YTi2Ir2 in I4/mmm by PBEsol -> bulk modulus 158 GPa
Pt2CoNi4Al7 in Pm by SevenNet-l3i5 (machine-learned potential) (remark: doubtful: it relaxed to a cell whose proportions differ from the given one's by over 8%) -> bulk modulus 161 GPa